DFT results

[r2SCAN meta-GGA] Mg3ZnSeS3 [Amm2] (remark: doubtful: it includes the strain energy of another functional's geometry): enthalpy of mixing ΔH_mix from the Cmmm end members Mg3ZnS4 and Mg3ZnSe4 = 15.31 meV per atom